| Compound | Symmetry | Case | Method | Workfunction [eV] |
|---|---|---|---|---|
| AuBe5-type ZrCu5 | - | (110) slab | DFT (r2SCAN) | 4.5 |
| In5 Te6 | C2/m, No. 12 | (001) slab | r2SCAN+rVV10 | 4.3 |
| Ti6InBi | Pm-3 | (221) surface | DFT (r2SCAN) | 3.8 |
| Chevrel-phase NaMo6Se8 | - | (11-20) slab | DFT (r2SCAN) | 5.3 |
| N3 Sc1 Zr2 | I4/mmm, No. 139 | (001) slab | DFT (r2SCAN) | 1.9 |
| Fe5 Pd1 | Cmmm, No. 65 | (061) slab | DFT (r2SCAN) | 4.1 |
| Ti1 W3 | Immm, No. 71 | (015) slab | DFT (r2SCAN) | 4.1 |
| CsCl-type CaPd | Pm-3m, No. 221 | (110) slab | DFT (r2SCAN) | 3.1 |